{"formula": "beta-niobium subcarbide", "sg": "P-31m", "case": "La_Nb defect, 5.56% La-doped", "xc": "HSE06", "density of states within about 0.4 eV of the Fermi level [states/eV per atom]": 0.414}
{"formula": "HfFeGe", "sg": "I4/mmm", "case": "(001) surface, 19.7 Å film", "xc": "r2SCAN+rVV10", "density of states within about 0.2 eV of the Fermi level [states/eV per atom]": 0.554, "spin polarisation near the Fermi level [%]": -23.43, "largest spin moment on one atom [μB]": 2.729}
{"formula": "HfNiGe2", "sg": "P4/nmm", "case": "(100) slab, film thickness 3.8 Å", "xc": "HISS+SOC", "calculated band gap [eV]": 0.0}
{"formula": "orthorhombic silver aluminum oxide", "case": "Ru_Ag defect, sublattice concentration 1/8", "xc": "HSE06", "remark": "doubtful: it includes the strain energy of another functional's geometry", "substitution energy [eV]": 2.1}
{"formula": "In3NAsSb", "sg": "Cm", "xc": "PBEsol", "transverse speed of sound in a polycrystal [km/s]": 2.009, "elastic Debye temperature [K]": 229.7}
{"formula": "CsPbIrH6", "sg": "P3m1", "case": "V_Pb^{0} defect, 72 atoms per supercell, pure elements as reference", "xc": "r2SCAN", "formation energy [eV]": 2.2}
{"formula": "BaSrPbS4", "sg": "P21/m", "xc": "SCAN+rVV10", "remark": "doubtful: it includes the strain energy of another functional's geometry", "formation energy [eV/atom]": -1.5}
{"formula": "RhCo2Ni", "sg": "P3m1", "case": "(11-20) slab, film thickness 5.1 Å", "xc": "PBEsol", "net magnetic moment [μB/atom]": 1.3}
{"formula": "SrSn2Te3", "sg": "C2/m", "case": "(010) slab, film thickness 20.5 Å", "xc": "HSE06", "remark": "doubtful: it includes the strain energy of another functional's geometry", "surface energy [J/m2]": 0.4}
{"formula": "UCoP2", "sg": "P4/nmm", "xc": "SCAN+rVV10", "density of states within about 0.2 eV of the Fermi level [states/eV per atom]": 1.274, "spin polarisation near the Fermi level [%]": 83.49, "largest spin moment on one atom [μB]": 1.629}
{"formula": "SnPbGe5Se5Te2", "sg": "Imm2", "xc": "PBEsol", "volume [Å³/atom]": 25}
{"formula": "YScAs2O8", "sg": "I-4m2", "case": "neutral Y-on-Sc antisite, 48-atom cell", "xc": "TASK", "calculated widest gap near the Fermi level [eV]": 5.664, "calculated gap between filled and empty levels [eV]": 5.664}